Compound & Symmetry & Case & Theory & Result \\
\hline
MnAsS & Pmn21 & - & r²SCAN+SOC & orbital moment of Mn for c-axis magnetisation 0.012 Bohr magnetons; orbital moment of As for c-axis magnetisation 0.005 Bohr magnetons; μ_orb of Mn (spins ∥ b) 0.013 Bohr magnetons; μ_orb of As (spins ∥ b) 0.009 Bohr magnetons \\
Cs2BaOs3O12 & #166 & osmium-189 Mössbauer spectra & r²SCAN & Mössbauer quadrupole coupling of osmium -19.18 mm/s; EFG V_zz (Os) -26.9 ×10²¹ V/m²; electric field gradient asymmetry η at the osmium nucleus 0.33 \\
BeZnSn2As4 & #82 & arsenic vacancy (VAs) & HSE & (+1/0) level relative to the valence band maximum 0.25 eV; (+1/0) level's depth below the conduction band minimum 0.90 eV; (0/−1) level relative to the valence band maximum 0.54 eV; (0/−1) level's depth below the conduction band minimum 0.61 eV \\
Ni3Rh3Pt2 & Pmmm & - & r²SCAN+SOC & orbital contribution to the Pt magnetic moment with spins oriented along the a axis 0.068 Bohr magnetons; orbital moment of Pt for c-axis magnetisation 0.102 Bohr magnetons \\